Computed values

We ran PBEsol on AuPdSn₂ (P-31m, trigonal) (cell parameters taken from AuCuSn₂) and found that its nearest-neighbor distance averaged over all atoms is 2.691 Å and its avg. NN distance at the Pd site (8 neighbors) is 2.736 Å.
When a 2D form of SnO₂ is calculated with PBE, the nearest-neighbor distance averaged over all atoms is 2.123 Å, the thickness between the outermost atoms is 2.027 Å, the a-axis lattice constant is 3.232 Å and the avg. NN distance at the Sn site (6 neighbors) is 2.123 Å.
We ran PBEsol on TiHf₂NbO₈ (Pmmm, orthorhombic) (+2.4% biaxial strain parallel to (100), zero out-of-plane strain) and found that its nearest-neighbor distance averaged over all atoms is 2.059 Å, its minimum first-shell coordination distance d_min of Hf is 2.054 Å and its maximum first-shell Hf–neighbour separation r_max is 2.114 Å.
When W7Mo (C2/m) (+2.4% biaxial strain in the (001) plane, other dimensions held) is calculated with r2SCAN, the nearest-neighbor distance averaged over all atoms is 2.749 Å, the minimum first-shell coordination distance d_min of W is 2.748 Å and the maximum first-shell W–neighbour separation r_max is 2.807 Å.
When Pb₂ZrSnO₆ (Pmm2, orthorhombic) (+3.6% biaxial strain parallel to (010), zero out-of-plane strain) is calculated with PBEsol, the nearest-neighbor distance averaged over all atoms is 2.141 Å, the minimum first-shell coordination distance d_min of Zr is 1.968 Å and the maximum first-shell Zr–neighbour separation r_max is 2.376 Å.
When ZrSi (Pnma, orthorhombic) (cell parameters taken from TiSi) is calculated with r2SCAN, the nearest-neighbor distance averaged over all atoms is 2.462 Å and the avg. NN distance at the Zr site (7 neighbors) is 2.624 Å.
We ran PBE on CoNi₂GeAl₂ (P4mm, tetragonal) (uniaxial strain ∥ [110]: +2.4%, transverse dimensions constant) and found that its nearest-neighbor distance averaged over all atoms is 2.499 Å, its minimum first-shell coordination distance d_min of Ni is 2.505 Å and its maximum first-shell Ni–neighbour separation r_max is 2.942 Å.
When a 2D form of Bi₃Sb₃Se₂STe₆ (uniaxial strain ε_yy = +3%, y in-plane and ⊥ shortest lattice vector) is calculated with PBE, the nearest-neighbor distance averaged over all atoms is 2.954 Å, the thickness between the outermost atoms is 7.307 Å, the minimum first-shell coordination distance d_min of S is 2.610 Å, the maximum first-shell S–neighbour separation r_max is 2.796 Å and the in-plane lateral strain is -0.906 %.
We ran PBE on Zr₂CN (R-3m, rhombohedral) (remark: doubtful) and found that its nearest-neighbor distance averaged over all atoms is 2.319 Å and its cell length c is 16.11 Å.
We ran PBEsol on BaSrZr2O6 (P4/mmm) (+2% biaxial strain in the (001) plane, other dimensions held) and found that its nearest-neighbor distance averaged over all atoms is 2.270 Å, its minimum first-shell coordination distance d_min of Sr is 2.936 Å and its maximum first-shell Sr–neighbour separation r_max is 3.002 Å.
When IrPt₃Si₄ (Pm, monoclinic) (cell parameters taken from IrNi₃Si₄) is calculated with PBE, the nearest-neighbor distance averaged over all atoms is 2.354 Å and the avg. NN distance at the Pt site (10 neighbors) is 2.550 Å.
When PdSe (P4₂/m, tetragonal) (uniaxial strain ∥ [110]: -3.6%, transverse dimensions constant) is calculated with PBEsol, the nearest-neighbor distance averaged over all atoms is 2.408 Å, the minimum first-shell coordination distance d_min of Se is 2.402 Å and the maximum first-shell Se–neighbour separation r_max is 2.431 Å.
When a 2D form of TiSnS₃Se (biaxial in-plane strain ε = +1%) is calculated with LDA, the nearest-neighbor distance averaged over all atoms is 2.461 Å, the thickness between the outermost atoms is 3.007 Å, the minimum first-shell coordination distance d_min of S is 2.379 Å and the maximum first-shell S–neighbour separation r_max is 2.657 Å.
When ReMoO₆ (P2₁/m, monoclinic) ([001], [010] shear strain component = +6.75%) is calculated with PBE, the nearest-neighbor distance averaged over all atoms is 1.839 Å, the minimum first-shell coordination distance d_min of Re is 1.800 Å and the maximum first-shell Re–neighbour separation r_max is 2.032 Å.
When Mg₂CdO₃ (P-3m1, trigonal) (cell parameters taken from Mg₂ZnO₃) is calculated with PBEsol, the nearest-neighbor distance averaged over all atoms is 2.078 Å and the avg. NN distance at the Cd site (6 neighbors) is 2.256 Å.
We ran r2SCAN on ZrTaNbN₃ (Imm2, orthorhombic) (+2.4% biaxial strain parallel to (001), zero out-of-plane strain) and found that its nearest-neighbor distance averaged over all atoms is 2.230 Å, its minimum first-shell coordination distance d_min of N is 2.179 Å and its maximum first-shell N–neighbour separation r_max is 2.411 Å.
When Hf3Nb2O10 (I4/mmm) (+2.4% biaxial strain in the (001) plane, other dimensions held) is calculated with r2SCAN, the nearest-neighbor distance averaged over all atoms is 2.200 Å, the minimum first-shell coordination distance d_min of O is 2.193 Å and the maximum first-shell O–neighbour separation r_max is 2.572 Å.
When rock-salt TiN (Fm-3m, cubic) ([110], [001] shear strain component = +1.8%) is calculated with PBE, the nearest-neighbor distance averaged over all atoms is 2.125 Å, the minimum first-shell coordination distance d_min of N is 2.125 Å and the maximum first-shell N–neighbour separation r_max is 2.125 Å.
We ran PBEsol on a 2D form of Pb₃GeSSe₇ (cell parameters taken from Sn₃GeSSe₇) and found that its nearest-neighbor distance averaged over all atoms is 2.633 Å, its thickness between the outermost atoms is 3.883 Å and its avg. NN distance at the Pb site (6 neighbors) is 2.767 Å.
When wolframite-type MgWO₄ (P2/c, monoclinic) (-3% biaxial strain parallel to (010), zero out-of-plane strain) is calculated with r2SCAN, the nearest-neighbor distance averaged over all atoms is 1.858 Å, the minimum first-shell coordination distance d_min of O is 1.790 Å and the maximum first-shell O–neighbour separation r_max is 2.112 Å.
When VN (P-6m2, hexagonal) (cell parameters taken from NbN) is calculated with PBE, the nearest-neighbor distance averaged over all atoms is 2.236 Å and the avg. NN distance at the V site (6 neighbors) is 2.236 Å.
We ran PBE on Cd₂P₂O₇ (C2/m, monoclinic) (cell parameters taken from Cd₂V₂O₇) and found that its nearest-neighbor distance averaged over all atoms is 1.700 Å and its avg. NN distance at the P site (4 neighbors) is 1.572 Å.
When a sheet of V3SSe2Te3 (on the lattice of Pt3SSe2Te3) is calculated with rev-vdW-DF2, the nearest-neighbor distance averaged over all atoms is 2.598 Å, the thickness between the outermost atoms is 14.10 Å and the avg. NN distance at the V site (6 neighbors) is 2.654 Å.
When CaMgHf₂P₄ (P4/mmm, tetragonal) ([110], [001] shear strain component = +2.25%) is calculated with r2SCAN, the nearest-neighbor distance averaged over all atoms is 2.667 Å, the minimum first-shell coordination distance d_min of Mg is 2.667 Å and the maximum first-shell Mg–neighbour separation r_max is 2.691 Å.
When KFe₂As₂ (I4/mmm, tetragonal) (uniaxial strain ∥ [110]: -4.5%, transverse dimensions constant) is calculated with PBE, the nearest-neighbor distance averaged over all atoms is 2.527 Å, the minimum first-shell coordination distance d_min of K is 3.278 Å and the maximum first-shell K–neighbour separation r_max is 4.008 Å.
When CsNaTe (P4/nmm) (on the lattice of CsNaSe) is calculated with PBE, the nearest-neighbor distance averaged over all atoms is 3.242 Å and the avg. NN distance at the Te site (4 neighbors) is 3.034 Å.
We ran PBE on SiO₂ (P4₂/mnm, tetragonal) (cell parameters taken from GeO₂) and found that its nearest-neighbor distance averaged over all atoms is 1.871 Å and its avg. NN distance at the Si site (6 neighbors) is 1.910 Å.
When Heusler MnFe₂Al (Fm-3m, cubic) (uniaxial strain ∥ [110]: +2.4%, transverse dimensions constant) is calculated with PBEsol (remark: not the ground state), the nearest-neighbor distance averaged over all atoms is 2.424 Å, the minimum first-shell coordination distance d_min of Mn is 2.423 Å and the maximum first-shell Mn–neighbour separation r_max is 2.466 Å.
We ran PBE+D3(BJ) on HfNbSn₂S₈ (Cm, monoclinic) (+1% biaxial strain parallel to (100), zero out-of-plane strain) and found that its nearest-neighbor distance averaged over all atoms is 2.515 Å, its minimum first-shell coordination distance d_min of Hf is 2.536 Å and its maximum first-shell Hf–neighbour separation r_max is 2.594 Å.
When Sc₂Y₂Al₃N₇ (Cm, monoclinic) (cell parameters taken from Sc₂In₂Al₃N₇) is calculated with PBEsol, the nearest-neighbor distance averaged over all atoms is 2.052 Å and the avg. NN distance at the Y site (6 neighbors) is 2.262 Å.
We ran PBE on TaCo₆Ge₆ (P6/mmm, hexagonal) (uniaxial strain ∥ [1-100]: +2%, transverse dimensions constant) and found that its nearest-neighbor distance averaged over all atoms is 2.457 Å, its minimum first-shell coordination distance d_min of Ta is 2.597 Å and its maximum first-shell Ta–neighbour separation r_max is 3.195 Å.
We ran PBE on a 2D form of Hf₂VSe₆ (biaxial in-plane strain ε = +0.5%) and found that its nearest-neighbor distance averaged over all atoms is 2.608 Å, its thickness between the outermost atoms is 3.211 Å, its minimum first-shell coordination distance d_min of V is 2.562 Å and its maximum first-shell V–neighbour separation r_max is 2.571 Å.